Computed values

the (101) Ni₁₄FeTi surface (space group P4/mmm) was studied in DFT (r2SCAN), where its surface energy equals 2.18 J/m².

half-Heusler ZrNiSn (space group F-43m) was studied in DFT (r2SCAN), where its density equals 7.80 g/cm³, its energy above competing phases equals -205 meV/atom and its cohesive energy equals 5.26 eV/atom. In the lab, ZrNiSn (F-43m) shows a density of 7.81 g/cm³ (MgAgAs type, X-ray density, X-ray powder diffraction).

Within DFT (r2SCAN), NiEr₃Si₃ (space group C2/m) (remark: 4f moments left out) is found to have a net moment of 0.00 μB per atom.

Within DFT (r2SCAN), CuPtY (space group Cmcm) is found to have an energy of formation of -0.86 eV per atom.

Within DFT (r2SCAN), Rh₂Ni₃La (space group Cmmm) is found to have a volume of 15.2 Å³ per atom.

Within G₀W₀@r²SCAN (with r²SCAN's spin-orbit coupling added), TlSeS (space group C2/c) is found to have a calculated least direct gap by G0W0 with spin-orbit coupling of 1.53 eV and a calculated excess of the least direct gap over the band gap by G0W0 with spin-orbit coupling of 0.09 eV.

Within DFT (r2SCAN), Ba₃P₆O₆N₈ (space group P3̄) is found to have a bulk modulus of 96 GPa.

Within DFT (r2SCAN), EuNi2Ga3 (space group Cmcm) is found to have a largest atomic moment of 6.81 μB, a magnetisation of 0.00 T, a size of the spin polarisation at Fermi level of 0.00 % and a lead of parallel spins over the best other order of -6 meV per magnetic atom.